Simulation summary

Q: What does transition-state theory on rev-vdW-DF2//r2SCAN+rVV10 give for the etch step (*Ge)2(*GeH)Si(OH) + H2O(g) + H2O(g) → (*Ge)2Si(OH)2 + *GeH2 + H2O(g) (H2O breaking the Si-Ge dimer bond, with a second H2O as the proton's relay) on Si0.5Ge0.5(100) fully covered by OH–Si–Ge–H dimers, with the adsorbates on alternating sides of the row (Si site with initial bond lengths Si-O 1.66 Å and Si-Ge 2.39, 2.39, 2.46 Å, breaking the 2.46 Å bond, 1.22 nm² cell) (remark: r2SCAN+rVV10 missed its lab check on barriers; a higher saddle may lie on the way; one random arrangement of the alloy)?
A: The log10 of the rate constant of crossing the barrier in s⁻¹ (from the adsorbed state, 25 °C) is -5.3, the log10 of the rate constant of crossing the barrier in s⁻¹ (from the adsorbed state, 250 °C) is 1.5 and the log10 of the rate constant of crossing the barrier in s⁻¹ (from the adsorbed state, 600 °C) is 5.1.